First-principles data

With r2SCAN on r2SCAN+rVV10 geometries, we obtain for a surface Ru atom (bonded to 9 Ru, and to S of the adsorbate; level with the adsorbate-free surface's top heavy atom) beside intact adsorbed thiophene on bare Ru(0001) slab (coverage 0.99 per nm²) (remark: at best metastable, as a reacted form is lower) a Bader effective charge of ruthenium in the ground state of 0.04 e and a Ru Bader charge (core-hole state, incl. hole charge) of -0.25 e.